First-principles data

Q: What does r2SCAN give for the (021) facet of HoScO3 (Pnma, no. 62)?
A: The surface energy is 1.65 J/m².

Task: estimate the r2SCAN result for the (0001) facet of Zr5Pb3Si (P63/mcm, no. 193).
Answer: surface energy 1.53 J/m²

Q: What does r2SCAN give for the (112) facet of ThPd2Si2 (I4/mmm, no. 139)?
A: The surface energy is 1.50 J/m².

Q: What does r2SCAN give for the (100) surface of HgIn2O4 (Fd-3m) (remark: may be polar)?
A: The surface energy is 1.16 J/m².

Q: What does r2SCAN give for the (11-21) facet of CaGe4O9 (P321, no. 150)?
A: The surface energy is 0.75 J/m².

Task: estimate the r2SCAN result for the (001) facet of CeMg2Si2-type BaPd2As2.
Answer: surface energy 0.62 J/m²

Q: What does r2SCAN give for the (011) surface of La27WPt17 (P1)?
A: The surface energy is 0.80 J/m².

Task: estimate the r2SCAN+rVV10 result for the (100) surface of PbLa2Se4 (I-42d).
Answer: surface energy 0.62 J/m²

Task: estimate the r2SCAN result for the (100) surface of Mg3TiNi2 (Fd-3m) (no spin).
Answer: surface energy 1.59 J/m²

Task: estimate the r2SCAN result for the (111) facet of double perovskite Sr2LuNbO6.
Answer: surface energy 1.25 J/m²

Q: What does r2SCAN give for the (101) facet of La2Ir3Ge5 (Ibam, no. 72)?
A: The surface energy is 1.15 J/m².

Q: What does r2SCAN give for the (111) facet of Pd7Te (Fm-3m, no. 225)?
A: The surface energy is 1.16 J/m².

Task: estimate the r2SCAN+rVV10 result for the (114) facet of InSn2Sb (I-42d, no. 122).
Answer: surface energy 0.63 J/m²

Q: What does r2SCAN give for the (101) surface of Zr4Mo7TeO32 (P1)?
A: The surface energy is 0.65 J/m².

Task: estimate the r2SCAN result for the (10-2) facet of Ti3VMo (P21/m, no. 11).
Answer: surface energy 2.40 J/m²

Q: What does r2SCAN+rVV10 give for the (010) facet of LaSn2 (Cmmm, no. 65)?
A: The surface energy is 0.86 J/m².

Task: estimate the r2SCAN+rVV10 result for the (210) facet of ZrPtCu4 (F-43m, no. 216).
Answer: surface energy 2.43 J/m²

Q: What does r2SCAN give for the (111) facet of ScPtCu2 (I4/mmm, no. 139)?
A: The surface energy is 1.68 J/m².

Task: estimate the r2SCAN result for the (113) facet of Mg2WPd9 (P4/mmm, no. 123).
Answer: surface energy 1.60 J/m²

Q: What does r2SCAN give for the (101) facet of CeRhGe3 (I4mm, no. 107)?
A: The surface energy is 1.19 J/m².

Task: estimate the r2SCAN+U result for the (331) facet of MgCr2O4 (Fd-3m, no. 227).
Answer: surface energy 2.29 J/m²

Task: estimate the r2SCAN result for the (111) facet of sillenite Bi12AlO20.
Answer: surface energy 0.45 J/m²

Task: estimate the r2SCAN result for the (001) facet of AgIn (Pnma, no. 62).
Answer: surface energy 0.59 J/m²

Q: What does r2SCAN+rVV10 give for the (210) facet of PdTe7Se32 (P1, no. 1)?
A: The surface energy is 0.20 J/m².